Simulation summary

Compound  Space group  Functional  Remark  Bulk over shear modulus  Longitudinal sound speed [km/s]  Transverse sound speed [km/s]  Mean sound speed [km/s]  Debye temperature [K]  Minimum lattice thermal conductivity [W/(m K)]
Rb2Ti(PO4)2  P-3  r2SCAN  -  1.97  4.89  2.69  3.00  355  0.90
Ti$_{3}$NiIr$_{2}$Al$_{3}$  P-62m  r2SCAN  metallic, and in good metals electrons carry most of the heat  1.94  6.09  3.37  3.75  456  1.2
Sc₄InSiC₂  P6̄m2  r2SCAN  metallic, and in good metals electrons carry most of the heat  1.51  6.72  3.98  4.41  506  1.2
La$_{12}$Fe$_{6}$Ge  Im-3  r2SCAN  metallic, and in good metals electrons carry most of the heat  3.21  2.80  1.31  1.48  145  0.33
Y$_{3}$RuGa$_{3}$Sn$_{2}$  P-62m  r2SCAN  metallic, and in good metals electrons carry most of the heat  1.69  4.51  2.59  2.88  306  0.69
Sr2RhTiO6  Fm-3m  r2SCAN  metallic, and in good metals electrons carry most of the heat  1.83  7.46  4.19  4.66  607  1.7
YPd4Sn12  Im-3  r2SCAN  metallic, and in good metals electrons carry most of the heat  5.89  3.56  1.33  1.50  154  0.41
NiPdS$_{2}$  P-4m2  r2SCAN  -  4.99  5.07  2.01  2.28  263  0.76
Sc2SiAs  Cmcm  r2SCAN  metallic, and in good metals electrons carry most of the heat  1.52  6.56  3.88  4.30  476  1.1
MgMnRh$_{2}$  P4/mmm  r2SCAN  metallic, and in good metals electrons carry most of the heat  1.93  5.55  3.07  3.42  421  1.1
Y3Ru2  I4/mmm  r²SCAN+rVV10  metallic, and in good metals electrons carry most of the heat  2.12  4.28  2.30  2.57  271  0.62
MgIn$_{4}$Ga  C2/m  r2SCAN  metallic, and in good metals electrons carry most of the heat  6.12  2.94  1.08  1.22  127  0.34
CuC$_{5}$NH$_{5}$Cl$_{3}$  P-1  r²SCAN+rVV10  -  2.69  4.03  2.01  2.25  293  0.85
Cu$_{3}$SnS$_{4}$  P-43m  r2SCAN  metallic, and in good metals electrons carry most of the heat  2.75  5.04  2.50  2.80  311  0.78
IrIn$_{2}$Ga  I4$_{1}$/amd  r2SCAN  -  2.53  4.01  2.04  2.28  219  0.47
TaCr$_{3}$Pt$_{12}$  P4/mmm  r2SCAN  metallic, and in good metals electrons carry most of the heat  2.55  4.50  2.28  2.56  309  0.83
Sc2Cu2Sn  P4/mbm  r2SCAN  metallic, and in good metals electrons carry most of the heat  1.78  5.21  2.95  3.28  374  0.91
BaSrCu2Sb2  P-3m1  r²SCAN+rVV10  -  1.46  4.11  2.46  2.72  269  0.56
SrYMg$_{2}$Au$_{4}$  R-3m  r2SCAN  metallic, and in good metals electrons carry most of the heat  2.44  3.20  1.65  1.84  194  0.45
NiRuP  F-43m  r2SCAN  metallic, and in good metals electrons carry most of the heat  2.38  6.72  3.49  3.90  498  1.4
Rh$_{2}$AuSi$_{4}$  R-3m  r2SCAN  metallic, and in good metals electrons carry most of the heat  4.90  5.11  2.05  2.32  276  0.82
CaZrRh$_{4}$  F-43m  r2SCAN  metallic, and in good metals electrons carry most of the heat  2.37  5.57  2.90  3.24  377  0.96
Sr2Ir3O8  C2/m  r2SCAN  -  3.17  4.79  2.26  2.54  314  0.89
Ca$_{4}$In$_{3}$Al  P4/mmm  r2SCAN  metallic, and in good metals electrons carry most of the heat  1.66  4.15  2.40  2.66  262  0.54
Hf$_{3}$O$_{3}$N$_{2}$  Cm  r2SCAN  -  2.38  5.83  3.03  3.39  419  1.1
Pd$_{6}$GaGe  I-42m  r2SCAN  metallic, and in good metals electrons carry most of the heat  3.43  4.61  2.11  2.38  289  0.82
AgBi$_{2}$Cl$_{8}$  P-1  r²SCAN+rVV10  -  2.90  2.01  0.98  1.10  105  0.23
InAlSb$_{2}$  R3m  r²SCAN+rVV10  -  1.91  4.16  2.31  2.57  241  0.49
TbCu(SO₄)(OH)₃  Pnma  r2SCAN  -  2.21  5.54  2.95  3.29  446  1.3
La$_{2}$ScRhO$_{6}$  P2$_{1}$/c  r2SCAN  -  2.39  6.43  3.34  3.73  475  1.3
C$_{10}$H$_{12}$Cu$_{2}$N$_{10}$O$_{2}$  P2$_{1}$/c  r²SCAN+rVV10  -  2.23  3.73  1.97  2.21  307  0.93
Ni5AlSe8  F-43m  r2SCAN  metallic, and in good metals electrons carry most of the heat  2.37  4.62  2.40  2.69  301  0.74